Calculated properties

Task: estimate the PBEsol+DMFT result for monoclinic chromium indium telluride (CrInTe₄) in P2/m.
Answer: highest long-lived on-site d-electron moment in the paramagnetic (PM) phase 3.066 Bohr magnetons and largest equal-time local magnetic moment of any d shell 3.338 Bohr magnetons

Q: What does DFT-PBEsol give for hexagonal CaZnPH in P6₃mc?
A: The volume is 16 Å^3/atom.

Q: What does PET-MAD-S 1.6 (machine-learned potential) give for In2BSbAs2 in Imm2 (-0.5% uniaxial strain along [100])?
A: The volume is 25 Å^3/atom.

Q: What does hybrid DFT (HSE06) give for hexagonal Ti₆RuTeSe in P6̄2m?
A: The average DOS within approximately ±0.4 eV of the Fermi level is 0.554 states/eV per atom.

Task: estimate the SevenNet-l3i5 (machine-learned potential) result for Ni7Si in Fm-3m.
Answer: shear modulus (VRH average) 76.31 GPa, VRH-averaged elastic modulus E 200.9 GPa, elastic stiffness coefficient c11 242.3 GPa, elastic stiffness coefficient c12 152.8 GPa, elastic stiffness coefficient c44 109.1 GPa and Poisson's ratio (Voigt–Reuss–Hill average) 0.317

Q: What does MACE-MPA-0 (machine-learned potential) give for orthorhombic dysprosium iron ruthenium silicide (Dy₂FeRu₃Si₄) in C222?
A: The shear modulus (VRH average) is 67.22 GPa, the VRH-averaged elastic modulus E is 172.6 GPa, the Poisson's ratio (Voigt–Reuss–Hill average) is 0.284, the longitudinal wave velocity of the polycrystalline aggregate is 5.262 km s⁻¹, the shear sound speed (polycrystalline) is 2.890 km s⁻¹ and the Debye characteristic temperature from elastic data is 377.3 K.

Task: estimate the DFT-PBEsol result for Fe3Co2Ni5 in P3m1.
Answer: magnetization M 1.3 Bohr magnetons per atom

Q: What does PET-OMat-S (machine-learned potential) give for cubic molybdenum iridium nickel silicide (Mo₂IrNiSi₂) in F4̄3m (external pressure of 2 GPa)?
A: The volume is 15 Å^3/atom.

Q: What does hybrid DFT (HSE06) give for orthorhombic calcium magnesium zinc selenide (CaMgZn₂Se₄) in Amm2?
A: The lattice constant a is 4.214 angstrom, the unit cell dimension b is 10.01 angstrom, the lattice constant c is 10.66 angstrom, the crystallographic density Dx is 3.773 g/cm^3 and the mean nearest-neighbour (NN) spacing is 2.525 angstrom.

Task: estimate the PET-OMat-S (machine-learned potential) result for tetragonal rubidium cadmium lead telluride (Rb₂CdPbTe₄) in P4/nbm.
Answer: E_form -0.6 eV/atom

Task: estimate the PET-OMat-S (machine-learned potential) result for trigonal Cd₂ZnS₂Te in P3m1 (uniaxially strained by +1.5% along [11̄00], zero transverse strain).
Answer: strain-induced change in total energy 1.257 meV atom⁻¹ and uniaxial stress (+ tensile, − compressive) 0.971 GPa

Task: estimate the DFT (LDA) result for trigonal GaSF in P3m1.
Answer: directionally averaged hole effective mass (harmonic mean) 1.597 m_0

Q: What does r2SCAN+D3(BJ)-ATM give for tetragonal tin zirconium oxide (Sn₂ZrO₄) in P4₂/mbc?
A: The lowest zone-center optical phonon frequency (negative if imaginary) is 50.62 cm⁻¹, the average ε∞ is 5.072 and the n_avg (long-wavelength limit, mean over directions) is 2.252.

Q: What does DFT-PBEsol give for monoclinic Y₂Co₂CIn₂ in C2/m (external pressure of 5 GPa)?
A: The volume is 17 Å^3/atom.

Task: estimate the r2SCAN+SOC result for AlB2-type manganese diboride (remark: not the ground state).
Answer: average DOS within approximately ±0.2 eV of the Fermi level 0.400 states/eV per atom, maximum spin magnetic moment on a single atom 2.987 Bohr magnetons and largest single-atom μ_orb (magnitude) 0.005 Bohr magnetons
As measured, it has an ordered moment of 2.6 μB (for Mn, 77 K).

Q: What does HISS give for orthorhombic CrNi₃Se₂S₂ in Cmm2?
A: The volume is 18 Å^3/atom.

Q: What does DFT (r2SCAN) give for tetragonal intermetallic Mn₅FeCo₄ in P4/mmm (remark: doubtful)?
A: The elastic stiffness coefficient c13 is 120.8 GPa, the elastic stiffness coefficient c33 is 261.4 GPa, the elastic stiffness coefficient c44 is 133.1 GPa, the maximum spin magnetic moment on a single atom is 3.245 Bohr magnetons, the Poisson's ratio (Voigt–Reuss–Hill average) is 0.243 and the longitudinal wave velocity of the polycrystalline aggregate is 6.196 km s⁻¹.

Task: estimate the DFT (r2SCAN) result for cubic intermetallic Zr₁₅Ru in Pm3̄m.
Answer: average DOS within approximately ±0.4 eV of the Fermi level 1.345 states/eV per atom

Q: What does DFT (r2SCAN) give for rhombohedral magnesium cadmium selenide (MgCdSe₂) in R3m?
A: The shear modulus (VRH average) is 16.43 GPa, the VRH-averaged elastic modulus E is 44.50 GPa, the elastic stiffness coefficient c11 is 78.11 GPa, the elastic stiffness coefficient c12 is 39.87 GPa and the elastic stiffness coefficient c13 is 34.91 GPa.

Task: estimate the DFT-PBEsol result for trigonal Ga₂PSb in P3m1.
Answer: elastic stiffness coefficient c44 29.83 GPa, Poisson's ratio (Voigt–Reuss–Hill average) 0.264, Vickers hardness predicted by an empirical model 5.323 GPa, longitudinal wave velocity of the polycrystalline aggregate 4.679 km s⁻¹, shear sound speed (polycrystalline) 2.650 km s⁻¹ and Debye characteristic temperature from elastic data 303.5 K

Task: estimate the DFT (LDA) result for thortveitite-type indium germanate (remark: doubtful: it includes the strain energy of another functional's geometry).
Answer: E_form -1.9 eV/atom

Q: What does r2SCAN+D3(BJ) give for monoclinic niobium tin sulfide (NbSnS₄) in C2/m?
A: The E_form is -0.8 eV/atom.

Task: estimate the hybrid DFT (HSE06) result for tetragonal strontium hafnium selenide (Sr₃Hf₂Se₇) in I4/mmm.
Answer: calculated smallest direct gap 1.322 eV

Task: estimate the DFT (r2SCAN) result for orthorhombic intermetallic AuCuZn₂ in Pmmn (ε_biax = -2.4% in the (001) plane, all other strains zero).
Answer: average DOS within approximately ±0.2 eV of the Fermi level 0.271 states/eV per atom